rhombohedral Cl8 Mg1 Mn3 (R-3m) by r²SCAN+U+rVV10 → bandgap pressure coefficient αP -65.4 meV/GPa, calculated ∂Eg/∂(ln V) 1.36 eV, calculated change in the smallest direct energy gap per unit volumetric strain 1.36 eV, volume scaling exponent of the magnetic moment 0.01, K 20.8 GPa
PtRu2O6 (P-3m1) by r2SCAN → bandgap pressure coefficient αP -0.8 meV/GPa, calculated ∂Eg/∂(ln V) 0.13 eV, calculated change in the smallest direct energy gap per unit volumetric strain 0.13 eV, volume scaling exponent of the magnetic moment 0.70, K 168 GPa
hexagonal B1 C1 Li1 (P63/mmc) by r2SCAN → bandgap pressure coefficient αP -2.2 meV/GPa, calculated ∂Eg/∂(ln V) 0.28 eV, calculated change in the smallest direct energy gap per unit volumetric strain -0.60 eV, K 129 GPa
monoclinic O8 Pt1 S2 (C2/m) by r²SCAN+rVV10 → bandgap pressure coefficient αP -36.6 meV/GPa, calculated ∂Eg/∂(ln V) 0.62 eV, calculated change in the smallest direct energy gap per unit volumetric strain 0.55 eV, K 16.9 GPa